DFT results

1. SiC (space group F-43m), Mg on Si's site at the Si core of the Lomer edge dislocation, Burgers vector 1/2⟨110⟩, line along ⟨110⟩, glide plane (001), core structure: 5/7 ring, one defect per 12.3 Å of line: r2SCAN meta-GGA (remark: the crystal between the cell's cores is strongly sheared) distance between magnesium and its closest atom in the bulk, charge -1 2.06 Å, net charge on the magnesium atom from Löwdin population analysis, for the bulk defect with total charge -1 1.55 e, Hirshfeld-projected atomic moment of magnesium in the bulk for defect charge -1 0.06 μB
2. cubic ZnS (space group F-43m), Mg on Zn's site at the Zn core of the 30° Shockley partial, Burgers vector 1/6⟨112⟩, line along ⟨110⟩, glide plane (111), core structure: glide set, unreconstructed, one defect per 15.2 Å of line: r2SCAN meta-GGA distance between magnesium and its closest atom in the bulk, charge 0 2.42 Å, net charge on the magnesium atom from Löwdin population analysis, for the bulk defect with total charge 0 1.45 e, bulk defect relaxation volume (q = 0) 5.9 Å^3